{"compound": "bare amorphous InGaZnO4", "system": "C atom (bonded to 3 H and Si; C-Si 1.85 Å) of intact adsorbed SiMe3(NHSiMe3), coverage 0.86 per nm²", "method": "r²SCAN ΔSCF on r²SCAN+rVV10 geometries", "remark": "its lab check passed, but had no case like this; one small patch, and a learned potential made the glass; a bond of the surface opens", "core-level C 1s binding energy (from the vacuum level of the adsorbate-free surface, calibrated to one measured line) [eV]": 289.30}